Computed values

r2SCAN with HSE06 band edges gives N on Si's site in Si2ON2 [Cmc21] a ZPL for capture of a valence-band hole (initial charge state -1) of 3.36 eV, an E_rel (h⁺ capture at q = -1) of 1.71 eV, an average vibrational quantum for hole capture by a center of charge -1 of 52 meV, a crossing-point barrier for nonradiative multiphonon hole capture by the center in charge state -1 of 0.40 eV, a peak photon energy emitted if hole capture by the -1 charge state is radiative of 1.65 eV and a 300 K emission peak width (FWHM) for capture of a VBM hole by the -1 charge state of 0.80 eV.